Calculations on an Co atom dissolved interstitially in amorphous GeSe2 (q = +1, mean over supercells) with r2SCAN meta-GGA (remark: a learned potential made the glass) yield a distortion energy of the amorphous matrix at the saddle point for migration of 0.81 eV. With r2SCAN meta-GGA, we obtain for an extra Zn atom in amorphous InGaZnO4 (charge +2, mean over cells) (remark: a learned potential made the glass) a distortion energy of the amorphous matrix at the saddle point for migration of 3.06 eV.